First-principles data

TiZrHf2Se8 (P3m1) was studied in HSE06+D3(BJ), where its calculated energy gap equals 0.4 eV.
Ti3AsN2 (P63/mmc) was studied in MS2, where its DOS within ~0.4 eV of E_F equals 0.496 states/eV per atom.
Sn2Cu2Eu (C2/m) was studied in DFT (r2SCAN) (remark: without LO-TO splitting), where its top zone-centre optical mode equals 210 cm-1.
rock-salt TiC (Fm-3m) (under uniaxial strain of -1.5% in the [001] direction) was studied in HSE03, where its lowest zone-centre optic mode frequency (negative when imaginary) equals 522.4 cm-1.